Computed values

crystal	symmetry	case	theory	remark	formation energy with the Fermi level at midgap [eV]
Be$_2$Si$_2$As$_3$P	C2, No. 5	substitutional manganese impurity at the beryllium site, optimal growth conditions for forming the defect	r2SCAN with HSE06 band edges	further charges may be stable	0.66
CuGa3As2Se2	P-4m2	Mn on Cu's site, in the growth that favours it most	r2SCAN with HSE06 band edges	further charges may be stable	0.21
BaHfN$_2$	P4/nmm, No. 129	hafnium on the barium site, optimal growth conditions for forming the defect	r2SCAN with HSE06 band edges	further charges may be stable	1.07
Sr4AlNbO8	P21/c	Nb on Al's site, in the growth that favours it most	r2SCAN with HSE06 band edges	further charges may be stable	-2.06
orthorhombic CaTiO3	Pnma	Nb on Ti's site, in the growth that favours it most	r2SCAN with HSE06 band edges	further charges may be stable; By its imaginary polar vibration the perfect crystal would distort at 0 K, and these numbers are for the undistorted form	-1.79
KTaP2O6(P2O7)	P212121	interstitial K, in the growth that favours it most	r2SCAN with HSE06 band edges	further charges may be stable	0.15
Ba3Lu4O9	R3	La on Ba's site, site 3a at 0 0 0, in the growth that favours it most	r2SCAN with HSE06 band edges	further charges may be stable	-1.16
Ba$_2$NH	R-3m, No. 166	substitutional iron impurity at the barium site, optimal growth conditions for forming the defect	r2SCAN with HSE06 band edges	-	0.81
BaZrN$_2$	P4/nmm, No. 129	zirconium on the barium site, optimal growth conditions for forming the defect	r2SCAN with HSE06 band edges	further charges may be stable	0.68
Ba$_4$Ti$_3$O$_{10}$	Fmm2, No. 42	substitutional lanthanum impurity at the barium site, 8c site (0, 0.07, 0), most favorable growth conditions for this defect	r2SCAN with HSE06 band edges	further charges may be stable	-1.47
BaPd(SO$_4$)$_2$	C2/m, No. 12	substitutional lanthanum impurity at the barium site, optimal growth conditions for forming the defect	r2SCAN with HSE06 band edges	further charges may be stable	0.84
Ba$_2$Y$_2$O$_5$	C2/m, No. 12	substitutional lanthanum impurity at the barium site, optimal growth conditions for forming the defect	r2SCAN with HSE06 band edges	further charges may be stable	-1.05